Computed values

Q: What does PBE0-D3(BJ)//ωB97X-D3(BJ) give for an intermediate of the gas-phase ligand exchange Nb(N(CH3)2)5 + Al(CH3)3 → Nb(N(CH3)2)4(CH3) + Al(N(CH3)2)(CH3)2 (singlet, containing both reactant and product bonds, off the reaction pathway) (remark: not checked against measurements)?
A: The 298 K enthalpy referenced to the isolated reactants is -72.3 kJ mol⁻¹.

Task: estimate the PBE0-D3(BJ)//ωB97X-D3(BJ) result for the reactant complex of the gas-phase ligand exchange Cu(P(CH3)3)Cp + AlCl3 → Cu(P(CH3)3)Cl + AlCpCl2 (total electron spin 0) (remark: not checked against measurements).
Answer: 298 K enthalpy referenced to the isolated reactants -113.7 kJ mol⁻¹

Task: estimate the PBE0-D3(BJ)//ωB97X-D3(BJ) result for the reactant complex of the gas-phase reaction Ru(C2H5)Cp(CO)2 + HOSiH2OSiH2OH → Ru(OSiH2OSiH2OH)Cp(CO)2 + C2H6 (singlet; path: proton relay through the neighboring OH; second reactant: a molecular model of a pair of neighbouring silanols; surface modeled: silica) (remark: not checked against measurements).
Answer: 298 K enthalpy referenced to the isolated reactants -30.7 kJ mol⁻¹

Q: What does ωB97M-V//ωB97X-D3(BJ) give for the product complex of the gas-phase ligand exchange Ni(acac)2 + AlI3 → Ni(acac)I + Al(acac)I2 (triplet; acac: acetylacetonate) (remark: not checked against measurements; a ground state's spin is unsure)?
A: The 298 K enthalpy referenced to the isolated reactants is -219.3 kJ mol⁻¹.